Computed values

crystal & symmetry & system & theory & remark & result \\
\hline
cyclo[C(CH2CH3)(SiH2)CHCHCHCH] adsorbed on Si-terminated NiSi2(111) & - & - & rev-vdW-DF2 & - & net charge of the adsorbed species by Bader analysis -0.87 e; ΔΦ upon adsorption (1 adsorbate per 1.15 nm²) -0.52 eV; ω_max of the adsorbate (harmonic) 3093 1/cm \\
pristine copper (111) substrate & - & C atom (in CO; bonded to O, and to 3 Cu of the surface) of reacted Fe(CO)5 (split into C4FeO4 (on Cu) and CO (on Cu)), coverage = 1.14/nm2 & RPBE ΔSCF on r²SCAN+rVV10 geometries & not checked against measurements; other products may be lower & core-level C 1s binding-energy shift (relative to C bonded to O and Fe in gaseous Fe(CO)5, the mean over its unlike such atoms, after adding the adsorbate-free surface's work function) -3.45 eV \\
zirconium disilicide & Cmcm & Hᵢ diffusion, direction of maximum diffusivity [100], in H₂ at 1 bar, extrapolated from infinite dilution, quantum tunneling and compound phases not considered & r²SCAN + harmonic transition-state theory & not checked against measurements & common logarithm of the permeability coefficient in atoms per metre per second at 100 °C 1.5; common logarithm of the permeability coefficient in atoms per metre per second at 400 °C 9.5; common logarithm of the permeability coefficient in atoms per metre per second at 800 °C 13.2 \\
the gas-phase reaction NCl2 → NCl + Cl & - & - & r²SCAN-D4//PBE0-D3(BJ) & not checked against measurements & bond dissociation enthalpy, ΔH_298 195.7 kJ mol⁻¹ \\
gas-phase dissociative electron attachment e⁻ + NbMe2 → NbMe + CH3⁻ & - & - & ωB97M-V//ωB97X-D3(BJ) & not checked against measurements & thermodynamic threshold energy at 0 K 2.77 eV \\
free-standing (1̄01) slab of monoclinic (P21/c) ZrO₂ with 6 cation layers & - & bare surfaces & r²SCAN+rVV10 & not checked against measurements & modulus of the in-plane polar displacement u_IP (cations relative to anions, slab centre) 0.064 Å; absolute out-of-plane polar displacement of the cations with respect to the anions at mid-film 0.000 Å \\
an isolated pair of neutral Y and Xe atoms & - & lowest electronic state found, head-on collision, by centre-of-mass energy & scalar-relativistic PBE0 & not checked against measurements & distance of closest approach r_0 at E = 1 eV 2.652 Å; distance of closest approach r_0 at E = 3 eV 2.329 Å; distance of closest approach r_0 at E = 10 eV 1.975 Å; distance of closest approach r_0 at E = 30 eV 1.644 Å; distance of closest approach r_0 at E = 100 eV 1.285 Å; distance of closest approach r_0 at E = 300 eV 0.975 Å \\
2H-tungsten disulfide & P6₃/mmc & hydrogen-hydrogen pair (Hᵢ–Hᵢ), 2H polytype, at the measured lattice, charge 0, atom: S with 3 W at 2.38 to 2.40 Å, 2.1 Å from the defect & r²SCAN ΔSCF & such values missed their lab check, which had only other elements & E_B(S 2p) − E_B(S 2p, perfect crystal) 0.07 eV; initial-state contribution to the S 2p core-level shift relative to the perfect crystal 0.05 eV; screening contribution to the S 2p binding-energy shift with respect to the pristine crystal 0.02 eV \\
aqueous conversion of [Zn(C2H8N2)(H2O)4]²⁺ (octahedral, singlet, ligand bound by 2 amine N) to [Zn(C2H8N2)(H2O)3]²⁺ (trigonal bipyramidal, singlet, ligand bound by 2 amine N) & - & balanced by liquid water; ligand, in any protonation state: ethylenediamine & ωB97M-V/SMD//B3LYP-D4 with 12 explicit outer waters and a learned potential's vibrations & not checked against measurements; unsure by about 10 kJ/mol & standard-state Gibbs free energy change (25 °C) 17.0 kJ mol⁻¹ \\
(CH)_Te in free-standing monolayer 2H-MoTe₂ & - & - & r²SCAN+rVV10 & a carrier spreads over the cell; such values missed their lab check & (0/−) thermodynamic transition level above the valence band edge 0.33 eV; (0/−) thermodynamic transition level below the conduction band edge 0.85 eV; charge-state transition energy E(0/-1) on the absolute vacuum scale -4.75 eV \\
reaction Ru(chd)* → Ru* + chd* on Ru/Si-terminated CsCl-type RuSi(110) & - & chd: 1,3-cyclohexadiene & rev-vdW-DF2 & this method missed its lab check; only an estimate, as no saddle converged & activation energy from the adsorbed reactant 2.00 eV \\
Si₂H₆ on the bare CoSi₂(111) surface, terminated by a complete Si-Co-Si trilayer & - & 0.91 intact molecules per nm² & rev-vdW-DF2 & not checked against measurements; at best metastable, as a reacted form is lower in r2SCAN+rVV10 & adsorption energy (negative if bound) -0.33 eV \\
loss of one H atom from adsorbed CH₃CO to the Ir(111) surface, leaving CH₂CO* and H*, at a zinc precoverage of 15.5 atoms per nm² & - & surface cell area 1.03 nm² & harmonic transition-state theory on rev-vdW-DF2 & this method missed its lab check on clean surfaces' barriers & log₁₀ of the forward rate constant k_f (s⁻¹) at 200 °C -3.3; log₁₀ of the forward rate constant k_f (s⁻¹) at 300 °C -0.6; log₁₀ of the forward rate constant k_f (s⁻¹) at 400 °C 1.3; log10 of the reverse reaction rate per site in s⁻¹ at unit coverages and 300 °C 8.5 \\
bare W(110) & - & SiH2I2 adsorbed on a full inhibitor layer of butanethiol (bound by BuSH → C4H9* + S* + ½ H2; 2.7 per nm²), 1.48 nm² cell & optB88-vdW//r²SCAN+rVV10 & not checked against measurements & non-dissociative adsorption energy (negative if bound) -0.72 eV \\
wurtzite Zn0.67Mg0.33O with Sc on 4.17% of the cation sites and compensating vacancies on 2.08% of the cation sites & - & stress-free, one quasi-random Zn29Mg16Sc2O48 cell & LDA & not checked against measurements; functionals disagree widely & square of the thickness-mode electromechanical coupling factor k_t 19.2 % \\
CH₃CHC(O)CHCCHC(a) → CH₂CHC(O)CHCCHC(a) + H(a) on the Ru(0001) facet & - & - & harmonic transition-state theory on RPBE//rev-vdW-DF2 & - & log₁₀ of the forward rate constant k_f (s⁻¹) at 200 °C 9.2; log₁₀ of the forward rate constant k_f (s⁻¹) at 300 °C 9.9; log₁₀ of the forward rate constant k_f (s⁻¹) at 400 °C 10.3; log10 of the reverse reaction rate per site in s⁻¹ at unit coverages and 300 °C 5.9 \\
clean TiN(100) & - & ordered monolayer of the amine C12H27N (R-NH2 → RNH2*, R = dodecyl), coverage 3.74 molecules nm⁻², 1 per surface cell & rev-vdW-DF2 & not checked against measurements & reaction energy per molecule relative to the uncoated surface and gas-phase molecules (negative = favorable) -1.73 eV; ΔE_rxn per unit area (vs uncoated surface + gas, negative if exothermic) -6.5 eV/nm²; surface work function prior to functionalisation 3.20 eV \\
vacancy-compensated Sm-doped Pca2₁ HfO₂, Sm on 6.25% of cation sites and vacancies on 1.56% of O sites & - & cell and ions relaxed to zero stress, single Hf₃₀Sm₂O₆₃ SQS cell, single-domain state, 1 along the long axis, 3 along P measured from the fluorite phase & r²SCAN+rVV10 & not checked against measurements & elastic constant C11 380 GPa; elastic constant C22 389 GPa; elastic constant C33 383 GPa; elastic constant C23 127 GPa; elastic constant C13 116 GPa; elastic constant C12 149 GPa \\
SiO₂-on-silicon system with (110) substrate orientation & - & Si atom (bonded to 3 Si at 2.35 to 2.42 Å; 2.1 Å from the defect's centre; 4.9 Å into the Si from the interface) at a Si vacancy (charge -2; 4.8 Å into the Si from the interface) in a stack & r²SCAN ΔSCF on HSE06 geometries & atoms' shifts narrowly missed their lab check; one small model of the interface; the frozen core made Si's shifts 12% too large in test molecules & Si 2p XPS chemical shift from the mean binding energy inside the defect-free silicon -1.02 eV \\
gaseous GeMe3 & - & name: trimethylgermanium & ωB97X-D3(BJ) & - & stockholder (Hirshfeld) charge on Ge 0.28 e; Hirshfeld group charge of each methyl ligand -0.09 e; net Hirshfeld spin population at the Ge site 0.74; Hirshfeld spin population on each methyl ligand 0.09 \\
clean (110) surface of molybdenum & - & MoCl5 adsorbed on a full inhibitor layer of trichloro(propyl)silane (bound by Si(nPr)Cl3 → SiC3H7* + 3 Cl*; 2.0 per nm²), less one molecule per cell,, 1.54 nm² supercell & optB88-vdW//r²SCAN+rVV10 & not checked against measurements; the inhibitors move aside, over an unknown barrier; the reference layer relaxed to a lower form & non-dissociative adsorption energy (negative if bound) -4.82 eV \\
low-density a-InGaZnO₄ (ρ = 4.75 g/cm³) & - & Zn atom (bonded to 4 O; 3.39 Å from the defect) at an O vacancy holding one H (charge +1; as H on metal; the missing O was bonded to 3 In; nearest metals In at 1.9 Å, In at 2.1 Å, In at 2.1 Å, Zn at 3.2 Å and Zn at 3.4 Å) & r2SCAN & such values missed their lab check; a learned potential made the glass & C_Q(⁶⁷Zn) -5.8 MHz; asymmetry parameter of the nuclear quadrupole interaction 0.59 \\
gaseous InH3(PH3) & - & name: trihydrido(phosphine)indium & ωB97X-D3(BJ) & - & zero-point vibrational energy 1.220 eV; harmonic wavenumber of the lowest-frequency vibration 96 1/cm; harmonic wavenumber of the highest-frequency mode 2519 1/cm \\
the gas-phase dissociative ionization e⁻ + SiFCl2I → SiFCl2 + I⁺ + 2 e⁻ & - & - & ωB97M-V//ωB97X-D3(BJ) & not checked against measurements & thermodynamic threshold energy at 0 K 13.51 eV \\
breakup of a free Ti(SH) molecule into atomic titanium and SH⁻ on electron capture & - & - & r²SCAN-D4//ωB97X-D3(BJ) & not checked against measurements; a ground state's spin is unsure & thermodynamic threshold energy at 0 K 1.70 eV \\
isolated slab with 5 metal-atom layers built from bulk ferroelectric Pca21 Hf₀.₅Zr₀.₅O₂ in the (111) orientation & - & c is the polar axis, cation planes alternate between Hf and Zr, per 1×2 cell of 91 Å²: 1 × F⁻ addition on the positive surface, 1 × O-to-F exchange on the negative surface & r²SCAN+rVV10 & not checked against measurements & ⟨q_Bader⟩ of cations in cation layer 1 (numbered from the surface that P points to) 2.65 e; ⟨q_Bader⟩ of cations in cation layer 2 (numbered from the surface that P points to) 2.67 e; ⟨q_Bader⟩ of cations in cation layer 3 (numbered from the surface that P points to) 2.68 e; ⟨q_Bader⟩ of cations in cation layer 4 (numbered from the surface that P points to) 2.68 e; ⟨q_Bader⟩ of cations in cation layer 5 (numbered from the surface that P points to) 2.65 e \\
a-InGaZnO (In:Ga:Zn = 5:1:6) & - & Zn atom (neighbours O at 1.87, 1.88 and 1.92 Å; nearest metal Zn at 3.03 Å; 2.02 Å from the defect) at an O vacancy (charge +1; the missing O was bonded to 1 In, 1 Ga and 2 Zn; nearest metals Ga at 1.7 Å, Zn at 1.8 Å, Zn at 2.0 Å, In at 2.6 Å and Zn at 3.3 Å) & LAK on r²SCAN geometries & a learned potential made the glass; this form is never the stable one in HSE06 & s-orbital spin population in the atom's PAW sphere 0.001 electrons; p-projected spin density integrated over the atomic PAW sphere 0.012 electrons; d-orbital spin population in the atom's PAW sphere 0.013 electrons \\
CsCl-type RuAl(110) / H (7.9 atoms/nm²) / CsCl-type RuAl(110) stack & - & stacking from bottom to top, close-packed rows parallel & PBEsol + Landauer transport & the same calculation in r2SCAN missed its lab check on sharp joins of pure metals; an idealized interface & RA 0.236 fΩ m²; 1 − T̄ (T̄ = mean electron transmission probability) 24.3 %; specific Landauer conductance (per unit area) 1.033 ×10¹⁵ S/m² \\
gaseous Cu(OAc) & - & name: (acetato)copper & ωB97M-V//ωB97X-D3(BJ) & - & O(2p) character of the hole left by vertical ionisation 54 %; Cu(3d) character of the hole left by vertical ionisation 42 %; rms radius of the orbital vacated by ionization without geometry relaxation 1.5 Å \\
[Ge(OH)₆]²⁻(aq) + HF(aq) ⇌ [GeF(OH)₅]²⁻(aq) + H₂O & - & - & DLPNO-CCSD(T)/CBS//B3LYP-D4 plus ωB97M-V/SMD solvation with no outer waters & not checked against measurements, and ωB97M-V/SMD's mean absolute error on binding constants is 8.1 log units & log K at 25 °C 11.1 \\
a-GaZnO (Ga:Zn = 5:1) & - & Ga atom (bonded to 4 O at 1.81 to 1.88 Å), quenched structure 2, no defects & r²SCAN with semicore states & such values missed their lab check; a learned potential made the glass & C_Q (e²qQ/h) of ⁷¹Ga -18.5 MHz \\
a-InZnO (In:Zn = 1:1) & - & O atom (bonded to 2 In and 3 Zn at 1.97 to 2.37 Å), quenched structure 4, no defects & HSE06 on r²SCAN geometries & such values missed their lab check; a learned potential made the glass & ¹⁷O NMR quadrupolar coupling parameter C_Q -1.71 MHz \\